compound  space group  theory  average volume per atom [A^3/atom]
ZrTiO4  C2  r²SCAN+U  13
CuHfF2  P-4  r2SCAN  13